InGaZnO4 in the amorphous phase, O atom (bonded to 1 In, 1 Ga and 1 Zn; 1.73 Å from the defect) at an O vacancy holding two H (charge 0; as one H on metal and a hydroxyl; the missing O was bonded to 3 In; nearest metals In at 2.0 Å, In at 2.2 Å, In at 2.3 Å, Zn at 3.0 Å and In at 3.2 Å) | r²SCAN (remark: such values missed their lab check; a learned potential made the glass; includes a lasting rearrangement of the glass; the sign means little, as η is near 1) | C_Q(¹⁷O): 3.64 MHz | quadrupole asymmetry parameter η: 0.97
amorphous In-Ga-Zn oxide (In:Ga:Zn = 1:1:2), O atom (bonded to 1 In and 2 Ga at 1.81 to 2.19 Å), defect-free, quenched sample 8 | r2SCAN with semicore states (remark: such values missed their lab check; a learned potential made the glass) | C_Q(¹⁷O): 5.66 MHz
amorphous oxide of Ga and Zn in the atomic ratio 1:1, O atom (bonded to 4 Zn; 3.72 Å from the defect) at interstitial H (charge +1; as a hydroxyl; nearest metals Zn at 2.4 Å, Zn at 2.5 Å, Zn at 2.5 Å, Ga at 3.0 Å and Zn at 3.0 Å) | r²SCAN (remark: such values missed their lab check; a learned potential made the glass) | C_Q(¹⁷O): 1.57 MHz | quadrupole asymmetry parameter η: 0.82
In2O3 in the amorphous phase, O atom (bonded to 3 In; 3.69 Å from the defect) at interstitial H (charge +1; as a hydroxyl; nearest metals In at 2.6 Å, In at 2.7 Å, In at 3.1 Å, In at 3.3 Å and In at 3.4 Å) | r²SCAN (remark: such values missed their lab check; a learned potential made the glass; includes a lasting rearrangement of the glass) | C_Q(¹⁷O): 5.08 MHz | quadrupole asymmetry parameter η: 0.68
amorphous In-Zn oxide (In:Zn = 2:1), O atom (bonded to 3 In and 1 Zn; 3.81 Å from the defect) at an O vacancy holding one H (charge -1; as H on metal; the missing O was bonded to 3 In; nearest metals In at 1.9 Å, In at 2.0 Å, In at 2.7 Å, Zn at 3.0 Å and Zn at 3.1 Å) | r²SCAN (remark: such values missed their lab check; a learned potential made the glass; it may ionize in a larger cell; metals trap two of the electrons, and in HSE06 such forms are almost never as stable as charge +1) | C_Q(¹⁷O): 3.52 MHz | quadrupole asymmetry parameter η: 0.41
amorphous In-Ga oxide (In:Ga = 2:1), O atom (bonded to 3 In; 3.03 Å from the defect) at an O vacancy holding one H (charge +1; as H on metal; the missing O was bonded to 4 In; nearest metals In at 2.0 Å, In at 2.2 Å, In at 2.3 Å, In at 2.6 Å and In at 3.6 Å) | HSE06 on r2SCAN geometries (remark: such values missed their lab check; a learned potential made the glass) | C_Q(¹⁷O): 5.73 MHz
amorphous indium gallium zinc oxide with an atomic ratio of In:Ga:Zn = 1:3:2, O atom (bonded to 2 Ga and 1 Zn; 3.07 Å from the defect) at an O vacancy holding two H (charge 0; as two H on metals; the missing O was bonded to 1 Ga and 3 Zn; nearest metals Zn at 1.7 Å, Zn at 2.0 Å, Ga at 2.3 Å, Zn at 2.9 Å and Ga at 3.2 Å) | HSE06 on r2SCAN geometries (remark: such values missed their lab check; a learned potential made the glass) | C_Q(¹⁷O): 6.59 MHz
amorphous indium gallium zinc oxide with an atomic ratio of In:Ga:Zn = 1:2:1, O atom (bonded to 1 In, 1 Ga and 1 Zn at 1.84 to 2.04 Å), non-defective cell, melt-quench realization 8 | LAK on r2SCAN geometries (remark: such values missed their lab check; a learned potential made the glass) | C_Q(¹⁷O): 5.15 MHz
amorphous oxide of In and Zn in the atomic ratio 1:1, O atom (bonded to 3 In and 1 Zn; 3.06 Å from the defect) at interstitial H (charge -1; as H on metal; nearest metals Zn at 1.6 Å, In at 1.9 Å, Zn at 2.2 Å, In at 3.2 Å and In at 3.2 Å) | r²SCAN (remark: such values missed their lab check; a learned potential made the glass; usually not the lowest form at this charge) | C_Q(¹⁷O): -1.87 MHz | quadrupole asymmetry parameter η: 0.63
Ga2O3 in the amorphous phase, O atom (bonded to 3 Ga at 1.83 to 2.01 Å) (the 4th highest in coupling of 5 such), non-defective cell, melt-quench realization 6 | r2SCAN with semicore states (remark: such values missed their lab check; a learned potential made the glass) | C_Q(¹⁷O): 4.98 MHz
amorphous indium gallium zinc oxide with an atomic ratio of In:Ga:Zn = 2:3:1, O atom (bonded to 1 In, 2 Ga and 1 Zn at 1.89 to 2.18 Å), non-defective cell, melt-quench realization 7 | r2SCAN with semicore states (remark: such values missed their lab check; a learned potential made the glass; the sign means little, as η is near 1) | C_Q(¹⁷O): 2.10 MHz
amorphous oxide of In and Zn in the atomic ratio 1:3, O atom (bonded to 1 In and 3 Zn at 1.95 to 2.12 Å) (the higher in coupling of 2 such), non-defective cell, melt-quench realization 6 | r2SCAN with semicore states (remark: such values missed their lab check; a learned potential made the glass) | C_Q(¹⁷O): 3.07 MHz